Calculated properties

Task: estimate the rev-vdW-DF2 result for the band of the Si-H stretch of SiH bonded to three Si (one mode per cell) at the reacting site after the step SiH2Cl2(g) → SiHCl2* + H* (at an adatom and the nearest rest atom (bare Si and bare Si)) on clean Si(111)-2×2 with adatoms (in-plane cell area of 1.5 nm²) (remark: the product may have lower forms).
Answer: harmonic wavenumber 2081 cm-1

Task: estimate the rev-vdW-DF2 result for the band of the umbrella of CH3 bonded to N (6 modes per cell) at the reacting site before the step O-Mo(NMe2)3* → O-MoH(NMe2)2* + MeN=CH2 (earlier: Mo(NMe2)4 binds at O-H and loses NMe2 as HNMe2) on α-cristobalite SiO2(101) with 4.9 single silanols per nm² (1.6 nm² cell) (remark: such values missed their lab check in r2SCAN+rVV10).
Answer: harmonic wavenumber (intensity-weighted mean) 1386 cm-1

Q: What does rev-vdW-DF2 give for the band of the bend of OH bonded to two Al (the 2nd highest in wavenumber of 4 such; 2 modes per cell) at the reacting site after the step O-H* + MoF6 → O-MoF5* + HF on hydroxylated (0001) surface of α-Al$_{2}$O$_{3}$ at a bridging OH coverage of 15.3 nm⁻² (in-plane cell area of 1.4 nm²) (remark: such values missed their lab check in r2SCAN+rVV10; the product may have lower forms)?
A: The harmonic wavenumber (intensity-weighted mean) is 836 cm-1.

Q: What does rev-vdW-DF2 give for the band of the umbrella of CH3 bonded to Pt (the lower in wavenumber of 2 such; 2 modes per cell) at the reacting site after the step Pt(MeCp)Me3 → C9H15Pt* + H* (Pt(MeCp)Me3 dissociates at a C-H bond of the ring's methyl) on bare Ir(111) (1.0 nm² cell) (remark: such values missed their lab check in r2SCAN+rVV10; the product may have lower forms)?
A: The harmonic wavenumber (intensity-weighted mean) is 1198 cm-1.

Task: estimate the r2SCAN+rVV10 result for the band of the symmetric N-H stretch of weakly hydrogen-bonded NH2 bonded to Si (3 modes per cell) at the reacting site before the step N-H* + RuCp2 → N-Ru(C5H5)* + CpH on β-Si3N4(0001) with 6.0 NH2 and 6.0 NH per nm² (1.5 nm² cell) (remark: such values missed their lab check in r2SCAN+rVV10).
Answer: harmonic wavenumber (intensity-weighted mean) 3498 cm-1 and harmonic wavenumber with D in place of H 2529 cm-1

Q: What does DFT (PBEsol) give for the band of the Si-H stretch of SiH2 bonded to two O (2 modes per cell) at the reacting site after the step O-SiH2(NHtBu)* + H2O → O-SiH2(OH)* + tBuNH2 (earlier: SiH2(NHtBu)2 binds at O-H and loses NHtBu as tBuNH2) on amorphous InGaZnO$_{4}$ surface model (OH coverage = 6.9 nm⁻²) (in-plane cell area of 1.2 nm²) (remark: such values missed their lab check in r2SCAN+rVV10; one small patch, and a learned potential made the glass; the product may have lower forms)?
A: The harmonic wavenumber (intensity-weighted mean) is 2156 cm-1.

Task: estimate the r2SCAN+rVV10 result for a loss peak (mostly the O-H stretch of OH bonded to three Mo) in the infrared difference spectrum (after less before, reacting groups only, field normal to the surface, 20 cm-1 line width) of the step OH* → O* + H* (earlier: OH is adsorbed alone) on pristine Mo(110) (in-plane cell area of 1.1 nm²) (remark: such values missed their lab check in r2SCAN+rVV10; the product may have lower forms).
Answer: harmonic wavenumber 3749 cm-1

Task: estimate the r2SCAN+rVV10 result for the band of the symmetric Ru-F stretch of F bonded to three Ru (2 modes per cell) at the reacting site before the step WF4* → WF3* + F* (earlier: WF6 dissociates at its bond to F, then the fragment gives F to the face) on bare Ru(0001) (1.0 nm² cell) (remark: such values missed their lab check in r2SCAN+rVV10).
Answer: harmonic wavenumber (intensity-weighted mean) 380 cm-1

Task: estimate the DFT (r2SCAN) result for the boron-manganese pair (BGa–MnGa) in wurtzite GaN (space group P6$_{3}$mc) (charge 0, C1 symmetry, local vibrational mode: the 6th highest of 9, in a phonon gap) (remark: its lab check passed, but had no case like this).
Answer: harmonic wavenumber 465 cm-1 and harmonic wavenumber (¹⁰B in place of ¹¹B at the defect's B) 469 cm-1

Task: estimate the DFT (PBEsol) result for the chlorine-hydrogen pair (Cl$_\text{S}$–H$_\text{i}$) in 2H-WS$_{2}$ (2H polytype, at the measured lattice, charge 0, Cs symmetry, local vibrational mode: the 3rd highest of 6, a bend or wag of H across its bonds to W and Cl).
Answer: harmonic wavenumber 597 cm-1

Task: estimate the DFT (PBEsol) result for the band of the antisymmetric C-H stretch of CH3 bonded to Al (2 modes per cell) at the reacting site after the step AlMe3 → AlMe2* + Me* on pristine Rh(111) (in-plane cell area of 1.0 nm²) (remark: such values missed their lab check in r2SCAN+rVV10; the product may have lower forms).
Answer: harmonic wavenumber (intensity-weighted mean) 3043 cm-1

Q: What does RPBE at r2SCAN's lattice give for the hydrogen-hydrogen pair (H$_\text{i}$–H$_\text{i}$) in rhombohedral LaAlO$_{3}$ (charge +2, Ci symmetry, local vibrational mode: the 3rd highest of 5, shared by the defect's H and H)?
A: The harmonic wavenumber is 1134 cm-1.